{"compound": "Y3RhAl5", "space_group": "R3m, No. 160", "method": "r2SCAN", "density [g cm⁻³]": 4.77, "energy relative to the most stable decomposition products [meV/atom]": 2, "cohesive energy [eV/atom]": 4.69, "density of states at the Fermi energy [per eV per atom]": 0.51}
{"compound": "PuNi4Cd", "space_group": "F-43m, No. 216", "method": "r2SCAN", "density [g cm⁻³]": 11.45, "energy relative to the most stable decomposition products [meV/atom]": -11, "cohesive energy [eV/atom]": 4.04, "density of states at the Fermi energy [per eV per atom]": 0.89}
{"compound": "Mg3Ru2", "space_group": "P4132", "method": "r2SCAN", "density [g cm⁻³]": 5.53, "energy relative to the most stable decomposition products [meV/atom]": -136, "cohesive energy [eV/atom]": 3.68, "density of states at the Fermi energy [per eV per atom]": 0.36}
{"compound": "LiV2Cl5", "space_group": "C222_1, No. 20", "method": "r2SCAN+U", "density [g cm⁻³]": 2.81, "energy relative to the most stable decomposition products [meV/atom]": 69}
{"compound": "AgYO2", "space_group": "R-3m, No. 166", "method": "PBE", "density [g cm⁻³]": 5.64, "energy relative to the most stable decomposition products [meV/atom]": -14, "cohesive energy [eV/atom]": 5.52}
{"compound": "Rb2P3", "space_group": "Fmmm, No. 69", "method": "r2SCAN+rVV10", "density [g cm⁻³]": 2.81, "energy relative to the most stable decomposition products [meV/atom]": -46, "cohesive energy [eV/atom]": 3.03}
{"compound": "Sr2CuFeO4", "space_group": "Fmmm, No. 69", "method": "PBE", "density [g cm⁻³]": 5.25, "energy relative to the most stable decomposition products [meV/atom]": 76, "cohesive energy [eV/atom]": 4.91}
{"compound": "NbTe2", "space_group": "P-3m1, No. 164", "method": "r2SCAN+D4", "density [g cm⁻³]": 6.84, "energy relative to the most stable decomposition products [meV/atom]": -52, "density of states at the Fermi energy [per eV per atom]": 0.33, "experiment": "NbTe2 (C2/m): density = 7.62 g/cm³"}
{"compound": "CaSO4", "space_group": "Cmcm, No. 63", "method": "PBE", "density [g cm⁻³]": 2.59, "energy relative to the most stable decomposition products [meV/atom]": 20, "cohesive energy [eV/atom]": 5.07, "experiment": "density = 3 g/cm³ (298 K), cohesive energy = 2887.8 kJ/mol (298.15 K, enthalpy of atomisation at 298 K)"}
{"compound": "In2ThBr6", "space_group": "C2/c, No. 15", "method": "r2SCAN+rVV10", "density [g cm⁻³]": 5.49, "energy relative to the most stable decomposition products [meV/atom]": -2, "cohesive energy [eV/atom]": 3.72}
{"compound": "ArCsZnCl3", "space_group": "Cc, No. 9", "method": "r2SCAN", "density [g cm⁻³]": 3.03, "energy relative to the most stable decomposition products [meV/atom]": 19, "cohesive energy [eV/atom]": 2.48}
{"compound": "BeB6", "space_group": "C2/m, No. 12", "method": "PBE", "density [g cm⁻³]": 2.53, "energy relative to the most stable decomposition products [meV/atom]": 264, "cohesive energy [eV/atom]": 5.63, "density of states at the Fermi energy [per eV per atom]": 0.14, "experiment": "BeB6 (tetragonal): density = 2.35 g/cm³ (300 K, pycnometric)"}
{"compound": "KTi2F7", "space_group": "I4/mmm, No. 139", "method": "r2SCAN+U", "density [g cm⁻³]": 3.49, "energy relative to the most stable decomposition products [meV/atom]": 54}
{"compound": "RbMn3O6", "space_group": "Cmcm", "method": "r2SCAN+rVV10", "density [g cm⁻³]": 4.01, "energy relative to the most stable decomposition products [meV/atom]": 11, "cohesive energy [eV/atom]": 4.95}
{"compound": "CaNiO3", "space_group": "P6_3/mmc, No. 194", "method": "r2SCAN+U", "density [g cm⁻³]": 4.47}
{"compound": "Ca2Au2Pb", "space_group": "P4/mbm", "method": "PBE", "density [g cm⁻³]": 8.82, "energy relative to the most stable decomposition products [meV/atom]": -37, "cohesive energy [eV/atom]": 3.28, "density of states at the Fermi energy [per eV per atom]": 0.41}